{"compound": "aqueous conversion of [NiCl4(H2O)2]²⁻ (octahedral, triplet) to [NiCl4]²⁻ (tetrahedral, triplet)", "system": "balanced by liquid water", "method": "ωB97M-V/SMD//B3LYP-D4 with no outer waters", "remark": "not checked against measurements; a species may have a lower form", "standard Gibbs energy change at 25 °C [kJ/mol]": -18.3}
{"compound": "gaseous GaHMe2", "system": "name: hydridodimethylgallium", "method": "binary-encounter-Bethe (BEB) theory on Hartree-Fock orbitals with an ωB97M-V threshold", "remark": "not checked against measurements", "σ_ion (total, electron impact, 70 eV) [Å²]": 9.50, "σ_ion (total, electron impact, 100 eV) [Å²]": 9.22, "σ_ion (total, electron impact, 200 eV) [Å²]": 7.36, "σ_ion (total, electron impact, 500 eV) [Å²]": 4.46, "σ_ion (total, electron impact, 1000 eV) [Å²]": 2.78}
{"compound": "manganese incorporated substitutionally at one site in the highest atomic plane of the stepped molybdenum (321) surface", "method": "r²SCAN+rVV10 on rescaled rev-vdW-DF2 geometries", "remark": "the same calculation in rev-vdW-DF2 missed its lab check on pure metals", "substitutional defect formation energy E_f (μ_Mn from the isolated atom, μ_Mo from the elemental solid) [eV]": -3.87}
{"compound": "intermediate complex in the ligand exchange NbF5 + Al(CH3)2Cl → NbClF4 + Al(CH3)2F in the gas phase", "system": "singlet, with both the old and the new bonds", "method": "ωB97X-D3(BJ)", "Al–F distance (bond formed in the reaction) [Å]": 1.84, "Al-F Mayer bond order (bond formed by the reaction)": 0.53}